Within optB88-vdW on rev-vdW-DF2 geometries, an ordered monolayer of the phosphonic acid C11H25O3P (R-PO(OH)2 → RPO3H* + H*, R = undecyl, H* on a surface anion) on bare AlN(10-10) (2.59 molecules per nm², 2 per cell) (remark: this kind of calculation missed its lab check; such changes were mostly too negative; protons moved, so the layer isn't quite the equation's product) is found to have a coating-induced vacuum level shift without band bending of 1.65 eV.